Simulation summary

Formula, Symmetry, Case, Theory, Remark, Result
amorphous In-Ga-O with In:Ga = 1:1, -, "O atom (bonded to 1 In and 2 Ga; 3.98 Å from the defect) at an O vacancy holding one H (charge +1; as H on metal; the missing O was bonded to 3 In; nearest metals In at 2.0 Å, In at 2.1 Å, In at 2.5 Å, Ga at 3.2 Å and In at 3.5 Å)", LAK on r2SCAN geometries, such values missed their lab check; a learned potential made the glass, electric quadrupole coupling constant C_Q of the O-17 nucleus 5.92 MHz
"Cl-terminated Si(100)-(2×1), one Cl per surface dimer atom", -, "reaction Cl* + aniline → NHPh* + HCl, in-plane cell area 1.18 nm², pressure of the gas 10 Pa", transition-state theory on rev-vdW-DF2//r2SCAN+rVV10, this method missed its lab check on sticking probabilities; the saddle may be that of another motion, "Arrhenius parameter E_a for the rate constant from the adsorbed state at 250 °C 0.74 eV; log10 of the first-order rate constant for reaction of the adsorbed species, in s⁻¹, at 250 °C 3.8; base-10 logarithm of the reverse rate coefficient in s⁻¹ at 250 °C 6.9; decadic logarithm of the reaction probability per incident molecule at 250 °C -10.1"
bixbyite In₂O₃, Ia3̄, "defect pair of an interstitial H atom and substitutional Al on the In site, charge +1, on the In site with 6 O at 2.18 Å, atom: O with 1 H at 0.98 Å, 1 Al at 2.05 Å, 3 In at 2.29 to 2.62 Å and 1 O at 2.59 Å, 1.0 Å from the defect", r2SCAN meta-GGA, -, ground-state q_Bader(O) -1.42 e; Δq_Bader(O) relative to the pristine bulk -0.13 e
amorphous In-Ga-Zn oxide (In:Ga:Zn = 2:2:1), -, "Ga atom (bonded to 4 O at 1.83 to 1.87 Å), defect-free, quenched sample 7", r2SCAN with semicore states, such values missed their lab check; a learned potential made the glass, ⁷¹Ga quadrupole coupling constant (C_Q) -8.7 MHz
"Mo(110), with half a layer of O in threefold hollows (2×1)", -, "C atom (bonded to H, 2 C and Ru; one of 5 alike) of intact adsorbed RuCpEt(CO)2, coverage 0.89 per nm²", r2SCAN on r2SCAN+rVV10 geometries, -, "ground-state partial charge on C from Bader analysis -0.04 e; Bader charge on core-ionised C, counting the hole's positive charge -1.26 e; adsorbate's uptake of Bader electrons in response to core ionisation (overstates the charge transfer) 0.74; difference between the highest and lowest initial-state C 1s shifts of like atoms 0.31 eV"
cubic IrAl, Pm3̄m, "free-standing 0.64 nm thick (110) film, 3 ML, T = 300 K, I ∥ [001], atomic-sphere projection", r2SCAN meta-GGA, -, "layer-resolved ballistic conductance fraction (layer 1 from the top, mixed Al–Ir plane) 36.3 %; layer-resolved ballistic conductance fraction (layer 2 from the top, mixed Al–Ir plane) 27.4 %"
bare Pt(111) surface, -, "one impact of a neutral 14.3 eV Xe atom, polar angle of incidence 45°, impact parameters of 1.61 Å and 1.20 Å with respect to two first-layer Pt atoms, surface temperature 0 K", r2SCAN molecular dynamics, "one trajectory, not a mean", "maximum Xe penetration depth (measured from the highest target atom, negative above it) -1.53 Å; minimum projectile–Pt distance along the trajectory 2.16 Å; maximum E_recoil over all Pt atoms of the slab 1.86 eV"
single gas-phase pair of neutral Ca and Sr atoms, -, energetically lowest electronic state obtained, scalar-relativistic r2SCAN, -, ε_HOMO(R = 2 Å) -2.38 eV; ε_HOMO(R = 2.2 Å) -2.68 eV; ε_HOMO(R = 2.4 Å) -2.77 eV; ε_HOMO(R = 2.6 Å) -2.68 eV; ε_HOMO(R = 2.8 Å) -2.53 eV; ε_HOMO(R = 3 Å) -3.04 eV
CH₂C(O)NC* → CHC(O)NC* + H* on Ru(101̄5), -, -, harmonic transition-state theory on optB88-vdW//rev-vdW-DF2, the same calculation in rev-vdW-DF2 missed its lab check on barriers, "log10 k_fwd (s⁻¹) at 200 °C 4.6; log10 k_fwd (s⁻¹) at 300 °C 6.0; log10 k_fwd (s⁻¹) at 400 °C 7.0; log10 of the site-normalized backward rate constant in s⁻¹ at unit coverages, 300 °C 7.4"
clean RuAl(110) surface, -, "N atom (in C2H6N; bonded to 2 C, and to Al and Ru of the surface) of reacted Sn(NMe2)4 (split into C6H18N3Sn (on Al and Ru) and C2H6N (on Al and Ru)), surface coverage 1.00 nm⁻²", r2SCAN ΔSCF on r2SCAN+rVV10 geometries, not checked against measurements; other products may be lower, "N 1s binding energy shift with respect to N bound to 2 C and one Sn in gas-phase TDMASn after adding the work function of the adsorbate-free surface -0.46 eV; initial-state contribution to the N 1s core-level shift relative to N bonded to 2 C and Sn in gas-phase Sn(NMe2)4, after adding the work function of the adsorbate-free surface 1.80 eV; final-state (screening) part of the N 1s shift (relative to N bonded to 2 C and Sn in gaseous Sn(NMe2)4, after adding the adsorbate-free surface's work function) -2.26 eV"
free-standing cubic (P4̄3m) ZrO₂(111) slab with 4 cation layers, -, "uncovered surfaces, symmetry kept fixed", r2SCAN+rVV10, not checked against measurements; keeps its phase only while its symmetry is held, mean cation–O bond length for 3-coordinate O on the higher-vacuum-level side 2.23 Å; mean net atomic charge from Bader analysis for oxygen bonded to 3 cations at the surface with the higher vacuum energy level -1.35 e; mean cation–O bond length for 4-coordinate O on the higher-vacuum-level side 2.20 Å; mean net atomic charge from Bader analysis for oxygen bonded to 4 cations at the surface with the higher vacuum energy level -1.34 e
"fluorinated anatase TiO2(001), with 4.7 terminal F per nm²", -, "etch step *TiF + *O + HF(g) + H2O(g) → *TiF-F + *O-H + H2O(g) (HF splitting its H-F bond over TiF and O, with H2O as the proton's relay), simulation cell with a 1.28 nm² cross-section parallel to the surface", r2SCAN+rVV10, not checked against measurements; a barrierless path may exist; a higher saddle may lie on the way; the saddle covers only a later part of the step; the saddle covers only part of the step, reverse activation energy from the adsorbed products 0.38 eV